Computed values

Calculations on a surface Ni atom (bonded to 6 Al and 4 Ni, and to Cl of the adsorbate; 0.2 Å below the adsorbate-free surface's top heavy atom; one of 2 alike) beside reacted GeCl4 (split into Cl3Ge (on Al and Ni) and Cl (on Al and Ni)) on clean NiAl(110) surface (surface coverage 1.08 nm⁻²) with r2SCAN+rVV10 (remark: other products may be lower) yield a distance from Ni to its nearest bonded Al neighbour of 2.38 Å, a length of the longest nickel–aluminum bond of 2.60 Å, a smallest bond length d(Ni–Ni) of 2.75 Å, a largest bond length d(Ni–Ni) of 2.88 Å and a Ni–Cl(ads) bond length of 2.49 Å.